Computed values

We ran HSE06 hybrid DFT on CsRb2BiF6 (R3, No. 146) (+1% biaxial strain parallel to (0001), zero out-of-plane strain) and found that its theoretical bandgap energy is 6.19 eV. We ran r2SCAN meta-GGA on Ag2BiGaSe4 (I-4, No. 82) and found that its conduction-band effective mass is 0.47 mₑ. We ran r2SCAN meta-GGA on Sc2HfN3 (I4/mmm) and found that its enthalpy of formation is -2.17 eV per atom. We ran HSE06 hybrid DFT on Ta2CrFe (Fm-3m, No. 225) (biaxial ε∥ = +2%, (001) plane) and found that its mean density of states in a window of roughly ±0.2 eV centred on EF is 0.194 states/eV per atom, its average electron speed at the Fermi level is 4.977 10⁵ m/s, its strain energy Es is 19.10 meV per atom and its mean in-plane stress σ∥ (positive = tensile) is 10.47 GPa. We ran r2SCAN meta-GGA on CuIn2BiSe2 (I-4m2) and found that its enthalpy of formation is -0.32 eV per atom. When Ag4TeS7 (P1, No. 1) (biaxial ε∥ = +2.4%, (001) plane) is calculated with DFT (PBEsol) (remark: doubtful), the mean clamped-ion dielectric constant is 9.937 and the direction-averaged n(0) is 3.152. When palladium diarsenide (PdAs2) (C2/c, No. 15) is calculated with DFT (PBEsol), the theoretical minimum vertical band gap is 0.481 eV. When MgNi2Al (P4/mmm) (+2.25% uniaxial strain along [110]) is calculated with r2SCAN meta-GGA, the mean lateral strain ε_lat is -0.614 %. When PtCl3I (C2/m, No. 12) (biaxial ε∥ = +1.2%, (001) plane) is calculated with rVV10, the V/N is 25.7 Å3/atom. When TiWSSe3 (P3m1) is calculated with BEEF-vdW, the enthalpy of formation is -0.72 eV per atom. We ran DFT (PBEsol) on PbTiF6 (Fm-3m, No. 225) (uniaxially strained by +3% along [001], zero transverse strain) and found that its theoretical minimum vertical band gap is 4.047 eV. We ran DD-PBE0+SOC on VS2IBr (P-1, No. 2) (at the lattice parameters of NbS2IBr) and found that its theoretical bandgap energy is 1.90 eV. When Be2CdZnSe4 (P3m1, No. 156) is calculated with DFT (PBEsol), the theoretical minimum vertical band gap is 1.266 eV. We ran DFT (PBEsol) on HfTiSi (Ima2, No. 46) and found that its mean density of states in a window of roughly ±0.2 eV centred on EF is 0.479 states/eV per atom, its isotropic shear modulus μ (Hill approximation) is 102.1 GPa, its polycrystalline Young's modulus (Hill) is 248.7 GPa, its Poisson's ratio from the Hill-averaged bulk and shear moduli is 0.218, its longitudinal acoustic velocity (polycrystalline average) is 5.797 km s⁻¹ and its speed of sound (shear waves, polycrystal) is 3.481 km s⁻¹. When BaRh2Cu (R-3m, No. 166) is calculated with DFT (PBEsol), the elastic stiffness constant C13 is 21.40 GPa, the elastic stiffness constant C33 is 119.4 GPa, the elastic stiffness constant C44 is 9.68 GPa, the free-carrier plasma energy averaged over all directions is 2.641 eV, the Drude plasma frequency for light polarized in the basal plane is 3.212 eV and the directionally averaged resistivity–mean free path product is 17.98 10⁻¹⁶ Ω m². We ran DFT (PBEsol) on HfZr5C3N3 (P3m1, No. 156) (at the lattice parameters of HfNb5C3N3) and found that its bulk resistivity at room temperature is 19.3 μΩ-cm. When CrSi2-type tantalum digermanide (pressurized to 10 GPa) is calculated with PET-OMAD-S (machine-learned potential) (remark: without LO-TO splitting), the maximum zone-center phonon frequency (no LO-TO splitting) is 269 cm-1. When InGa3As2Sb2 (R3m) is calculated with LAK (remark: doubtful: the gap is so narrow that the bands may be crossed or inverted), the theoretical minimum vertical band gap is 0.071 eV. When HgSnZn2Te4 (C2/m, No. 12) is calculated with r2SCAN meta-GGA (remark: without LO-TO splitting), the maximum zone-center phonon frequency (no LO-TO splitting) is 143 cm-1. When LaYSc2Ge2O10 (C2, No. 5) is calculated with WC, the directionally averaged hole effective mass (harmonic mean) is 1.110 mₑ. We ran r2SCAN meta-GGA on CdHg2Zn2Te5 (R3m) and found that its V/N is 32.6 Å3/atom. When PtAl4Ge (P4/mmm, No. 123) is calculated with HSE06 hybrid DFT, the enthalpy of formation is -0.55 eV per atom. When ScZr2MgN (P4/mmm, No. 123) (biaxial ε∥ = +2.4%, (001) plane) is calculated with r2SCAN meta-GGA, the lowest optical phonon frequency at Γ (imaginary shown as negative) is 173.9 cm-1. We ran HSE06 hybrid DFT on Pb4Se2STe (Cm, No. 8) and found that its enthalpy of formation is -0.55 eV per atom.